1. clean Cu(110), surface Cu atom (bonded to 7 Cu, and to C of the adsorbate; 0.1 Å above the adsorbate-free surface's top heavy atom) beside the adsorbed product of the step AlMe3 → AlMe2* + Me*, coverage 0.93 per nm²: PBEsol ΔSCF on r2SCAN+rVV10 geometries (remark: its lab check passed, but had no case like this; the product may have lower forms) Cu 2p3/2 core-level binding energy (CLBE, Fermi-level reference, aligned to one measured peak) 932.54 eV, Cu 2p3/2 chemical shift referenced to the substrate's own Cu 2p3/2 line -0.27 eV